Task: estimate the r²SCAN on HSE06 geometries result for a hydrogen–magnesium defect pair (H_i–Mg_B) in h-boron nitride (at the measured lattice, charge +1, spin 1/2, about C1 symmetry, nucleus: B with 3 N at 1.44 Å, 1.44 Å from the atom with the most spin).
Answer: CQ(¹¹B) 3.77 MHz and net unpaired spin inside the atomic Voronoi polyhedron -0.005 electrons